Simulation summary

## InSn (Pm-3m)
GGA-PBEsol results
remark: without LO-TO splitting
top optical phonon: 90 cm-1

## MoAl (P4/mmm)
r²SCAN results
remark: without LO-TO splitting
top optical phonon: 344 cm-1

## KH$_{2}$I (Pmmn)
BEEF-vdW results
remark: doubtful: it relaxed to a cell whose proportions differ from the given one's by over 8%; without LO-TO splitting
top optical phonon: 4424 cm-1

## BaPtZnIn (R3m), uniaxial strain ∥ [0001]: -0.75%
GGA-PBEsol results
remark: without LO-TO splitting
top optical phonon: 186 cm-1